DFT results

## CNb₂Se₂ (R3̄m), initial symmetry C2/m
DFT-r2SCAN results
remark: doubtful: it includes the strain energy of another functional's geometry
enthalpy of formation: -0.9 eV per atom

## CsLiS₂Zn (I4̄m2)
PET-MAD-S 1.6 (machine-learned potential) results
enthalpy of formation: -1.4 eV per atom

## CrPt₆Tl (P4/mmm)
WC results
remark: doubtful: it includes the strain energy of another functional's geometry
enthalpy of formation: -0.1 eV per atom

## Hf₅SSe₅Te₄ (P3m1)
r²SCAN+D3(BJ) results
enthalpy of formation: -1.3 eV per atom

## Co₃IrSc₄ (P4/mmm)
SevenNet-l3i5 (machine-learned potential) results
enthalpy of formation: -0.6 eV per atom

## Li₃MgPd₄Zn₄ (Cm)
BLYP results
remark: doubtful: it includes the strain energy of another functional's geometry
enthalpy of formation: -0.5 eV per atom

## BiO₃V (Pnma)
PBE+U results
enthalpy of formation: -2.1 eV per atom

## OY₂ (I4₁/amd)
MACE-MPA-0 (machine-learned potential) results
enthalpy of formation: -1.9 eV per atom